Computed values

Crystal	Symmetry	Case	Functional	Remark	Result
orthorhombic NiFeB2	Pmc21	(010) slab, 7.8 Å film	PBE	doubtful	electronic density of states near the Fermi level (within about 0.2 eV) 0.792 states/eV per atom
hexagonal Nb2TaP3	P-6m2	(11-20) slab, 5.0 Å film	PBE	-	electronic density of states near the Fermi level (within about 0.2 eV) 0.950 states/eV per atom
L10 NiFe	P4/mmm	(110) surface, 5.2 Å film	LDA	-	electronic density of states near the Fermi level (within about 0.2 eV) 0.985 states/eV per atom; spin polarisation in the vicinity of the Fermi level -64.65 %; largest local magnetic moment (spin contribution) 2.952 μ_B
tetragonal CuCeSb2	P4/nmm	-	PBEsol	doubtful	electronic density of states near the Fermi level (within about 0.2 eV) 1.252 states/eV per atom
orthorhombic Al2CuCo	Pmn21	(100) slab, 6.2 Å film	PBEsol	-	electronic density of states near the Fermi level (within about 0.2 eV) 0.700 states/eV per atom
orthorhombic ordered Hf0.75Zr0.25N	Imm2	(100) slab, 6.3 Å film	PBE	-	electronic density of states near the Fermi level (within about 0.2 eV) 0.597 states/eV per atom
monoclinic MnSSe	P2/m	2D form, 1 layer	LDA	-	electronic density of states near the Fermi level (within about 0.2 eV) 0.466 states/eV per atom; spin polarisation in the vicinity of the Fermi level -41.97 %; largest local magnetic moment (spin contribution) 2.593 μ_B
ZnIn2	I4/mcm	(101) surface, 4.2 Å film	PBE	-	electronic density of states near the Fermi level (within about 0.2 eV) 0.557 states/eV per atom
monoclinic MnTaSi4	C2/m	(100) slab, 3.9 Å film	PBE	-	electronic density of states near the Fermi level (within about 0.2 eV) 0.749 states/eV per atom; spin polarisation in the vicinity of the Fermi level 18.28 %; largest local magnetic moment (spin contribution) 1.504 μ_B
orthorhombic CoB (cobalt monoboride)	Pnma	(001) slab, 3.9 Å film	LDA	-	electronic density of states near the Fermi level (within about 0.2 eV) 1.190 states/eV per atom
NbWSi4	Cmmm	(100) surface, 6.8 Å film	PBEsol	-	electronic density of states near the Fermi level (within about 0.2 eV) 0.795 states/eV per atom
body-centered tetragonal indium	-	(100) slab, 6.7 Å film	rev-vdW-DF2	doubtful	electronic density of states near the Fermi level (within about 0.2 eV) 0.554 states/eV per atom